First-principles data

Crystal & Symmetry & Case & Theory & Defect formation enthalpy ΔH_f [eV] \\
\hline
Mo2S2TeSe & P3m1 & neutral Se vacancy (site 2 of 2), 36-atom cell, from the pure elements & rev-vdW-DF2 & 3.0 \\